First-principles data

We ran GGA-PBEsol on ZrGe2Si3N8 (Pm, No. 6) and found that its conduction-band effective mass is 0.49 m_e. When Mg2YSbO6 (R3) is calculated with HSEsol, the conduction-band effective mass is 0.42 m_e.